Calculated properties

## CaZn2Al2 [P4/nmm]
DFT-r2SCAN results
absorption of a small sphere in water (400 to 700 nm): 13 μm²/μm³
absorption of a small sphere in water (700 to 1350 nm): 7.7 μm²/μm³

## LiYBr4 [P2/m]
r2SCAN+rVV10 results
hole density of states mass: 3.6 m_e
effective density of valence states at 300 K: 1.7e+20 per cm³
distance to the next valence band: 0.17 eV

## FePd6In [P4/mmm]
DFT-r2SCAN results
states at the Fermi level per eV per atom of its element (Fe 3d): 0.38
states at the Fermi level per eV per atom of its element (Pd 4d): 0.55
states at the Fermi level per eV per atom of its element (In 5s): 0.12
states at the Fermi level per eV per atom of its element (In 5p): 0.16

## CaRh3Ga2 [P6/mmm]
DFT-r2SCAN results
plasma frequency: 5.29 eV
rms Fermi velocity: 5.98 ×10⁵ m/s
resistivity times mean free path: 12.2 ×10⁻¹⁶ Ω m²
lowest plasma frequency: 3.41 eV
highest plasma frequency: 7.80 eV
resistivity times mean free path along best axis: 6.27 ×10⁻¹⁶ Ω m²

## Rb3NpO4 [P2/c]
DFT-r2SCAN results
effective density of valence states at 300 K: 7.4e+20 per cm³
distance to the next valence band of its spin: 0.05 eV
distance to the valence top of the other spin: 1.75 eV

## BaCuVTe3 [Cmcm]
r2SCAN+rVV10 results
states at the Fermi level: 0.46 per eV per atom

## CsGaUO2(PO4)2 [P-1]
DFT-r2SCAN results
elastic constant (C45): -2.9 GPa
elastic constant (C46): -5.9 GPa
elastic constant (C56): 0.5 GPa

## NH4FePO4·H2O [Pc]
r2SCAN+U+rVV10 results
mean spins with what they induce (Fe): 4 μB

## RbBePaSe4 [P21/m]
r2SCAN+rVV10 results
energy of formation: -1.4 eV per atom

## Hf2Rh3 [C2/m]
DFT-r2SCAN results
mean Bader charge (Hf): 1.69 e
mean Bader charge (Rh): -1.13 e

## Cu2Sn [P4/nmm]
DFT-r2SCAN results
nearest neighbours (Cu–Cu): 2.54 Å
nearest neighbours (Cu–Sn): 2.64 Å

## sanmartinite (ZnWO4)
r2SCAN shifted to the HSE06 gap results
refractive index at long wavelengths: 2.22
electronic permittivity: 4.92
refractive index at 589 nm: 2.29
birefringence at long wavelengths: 0.137
birefringence at 589 nm: 0.153
Abbe number: 25
lab value: refractive index 2.19 (single crystal, at 633 nm)

## Sr5Pd2Sn [I4/mcm]
DFT-r2SCAN results
states at the Fermi level per eV per atom of its element (Sr 4d): 0.53
states at the Fermi level per eV per atom of its element (Pd 4d): 0.097
states at the Fermi level per eV per atom of its element (Sn 5s): 0.034
states at the Fermi level per eV per atom of its element (Sn 5p): 0.53

## CuGa2Se3S [P1]
DFT-HSE06 results
theoretical band gap: 0.0 eV

## Sr2Zn3InSn4 [P-4m2]
DFT-r2SCAN results
permittivity at 633 nm (ε1): 5.1
permittivity at 633 nm (ε2): 28

## MgAsS3 [C2/m]
r2SCAN+rVV10 results
energy of formation: -0.7 eV per atom

## FePd5Pt2 [Pbam]
DFT-r2SCAN results
net moment: 0.7 μB per atom

## C10H12S4 [P-1]
r2SCAN+rVV10 shifted to the HSE06 gap results
refractive index at 589 nm (at 26° from c): 1.68
refractive index at 589 nm (at 6° from b): 2.14
refractive index at 589 nm (at 37° from a): 2.24

## LTT Nd2NiO4
r2SCAN+U results
largest spin moment within a sphere without 4f moments: 1.61 μB
mean spin splitting in the top 1 eV of filled states: 0.007 eV
mean spin splitting in the bottom 1 eV of empty states: 0.011 eV
best other order less best altermagnet: 0.0 meV per magnetic atom

## Ba2MoO3F4 [Cc]
DFT-r2SCAN results
mean electron mass: 2.60 electron masses

## SrRhCu2Ga4 [R-3m]
DFT-r2SCAN results
states at the Fermi level per eV per atom of its element (Sr 4d): 0.26
states at the Fermi level per eV per atom of its element (Rh 4d): 0.51
states at the Fermi level per eV per atom of its element (Cu 3d): 0.11
states at the Fermi level per eV per atom of its element (Ga 4s): 0.043
states at the Fermi level per eV per atom of its element (Ga 4p): 0.30

## Ba3Al2Ge4 [C2/m]
DFT-r2SCAN results
electrons per atom (filled shells, Ba 5p): 5.9
band centre from the Fermi level (filled shells, Ba 5p): -13.99 eV
electrons per atom (filled shells, Al 3p): 2.1
band centre from the Fermi level (filled shells, Al 3p): -4.12 eV
electrons per atom (filled shells, Ge 4s): 1.5
band centre from the Fermi level (filled shells, Ge 4s): -8.36 eV

## CsLiBeI4 [P21/m]
r2SCAN+rVV10 results
energy above hull: 22 meV/atom
cohesive energy: 2.92 eV/atom
density: 4.20 g/cm³
formation energy with spin-orbit coupling: -1.170 eV/atom

## NiCo3O8 [Cmc21]
r2SCAN+U results
net moment: 0.0 μB per atom

## BaLaMnO4 [Pnma]
r2SCAN+U results
nearest neighbours (Mn–O): 1.87 Å
nearest neighbours (La–O): 2.42 Å
nearest neighbours (Ba–O): 2.70 Å

## AgH2Cl4 [P-1]
DFT-HSE06 results
theoretical band gap: 1.6 eV

## Ti5TaFe6 [Cmmm]
DFT-r2SCAN results
shear modulus: 88.3 GPa
Young's modulus: 219 GPa
Poisson ratio: 0.24
density: 7.95 g/cm³
hydrostatic bulk modulus: 139 GPa
universal anisotropy index: 0.02

## TaNb2Ir3 [P4/mmm]
DFT-r2SCAN results
resistivity times mean free path along worst axis: 8.44 ×10⁻¹⁶ Ω m²

## ZrV2Pd8 [C2/m]
DFT-r2SCAN results
theoretical band gap: 0.0 eV

## Cs2TeS3 [P21/c]
r2SCAN+rVV10 results
mean Bader charge (Cs): 0.82 e
mean Bader charge (Te): 1.12 e
mean Bader charge (S): -0.92 e

## Rb(N2)(N3) [Pmmn]
r2SCAN+rVV10 results
hole mass (along b): 2.8 m_e
hole mass (along c): 4.4 m_e
hole mass (along a): 5.2 m_e

## K2LiAsBr6 [R-3]
r2SCAN+rVV10 results
nearest neighbours (As–Br): 2.64 Å
nearest neighbours (Li–Br): 2.71 Å
nearest neighbours (K–Br): 3.26 Å